Computed values

At the dielectric-dependent r2SCAN hybrid on r2SCAN geometries level, N interstitial at an a-type TED in carborundum (P6_3mc) (4H, Burgers vector b = 1/3⟨11-20⟩, dislocation line ∥ [0001], (1-100) glide plane, most stable core found, one defect every 10.1 Å along the dislocation) (remark: the same calculation in r2SCAN missed its lab check in Si; the clean core has a lower form, which was corrected for; may not be converged with the cell's size; a better reconstructed core would probably bind less) shows a defect–dislocation binding energy for q = 0, positive for attraction of 7.27 eV.